DFT results

HO2⁻-induced Si–O scission in Si(OSiH3)F2-OSiH3 (a cluster mimicking SiO2) in aqueous medium via a pathway that preserves the reagent's O–O bond, extra explicit waters: 3, etchant: 1 M, mechanism: associative / ωB97M-V/SMD//B3LYP-D4 (remark: this method missed its lab check) / fourth transition-state free energy with respect to infinitely separated reactants (silicon–oxygen bond cleavage, 25 °C): 6.6 kJ/mol / Gibbs free energy of the product complex relative to the separated reactants at 25 °C: -24.4 kJ/mol
aqueous cleavage of the Si-N bond of SiF3-N(SiH3)2 (a cluster model of silicon nitride) by water (helped by NH4⁺), extra explicit waters: 3, etchant: 1 M, mechanism: associative / LC-ωPBE-D3(BJ)/SMD//B3LYP-D4 (remark: this method missed its lab check) / fourth transition-state free energy with respect to infinitely separated reactants (silicon–nitrogen bond cleavage, 25 °C): 22.4 kJ/mol / Gibbs free energy of the product complex relative to the separated reactants at 25 °C: -17.5 kJ/mol
the aqueous cleavage of the Si-Si bond of SiHF2-SiH3 (a cluster model of silicon) by F⁻, 3 further explicit waters, etchant at 1 mol/L, associative path / ωB97M-V/C-PCM//B3LYP-D4 (remark: this method missed its lab check; in ωB97M-V/SMD it lies below a neighboring minimum, so is no barrier from that side) / Gibbs energy ΔG of the 2-fold H-transfer transition state TS4 referenced to the separate reactants at 25 °C: 18.5 kJ/mol
aqueous cleavage of the Si-O bond of Si(OH)3-OSiH3 (a cluster model of SiO2) by water (helped by acetic acid), extra explicit waters: 3, etchant: 1 M, mechanism: associative / ωB97M-V/SMD//B3LYP-D4 (remark: this method missed its lab check) / fourth transition-state free energy with respect to infinitely separated reactants (silicon–oxygen bond cleavage, 25 °C): 73.7 kJ/mol / Gibbs free energy of the product complex relative to the separated reactants at 25 °C: 26.4 kJ/mol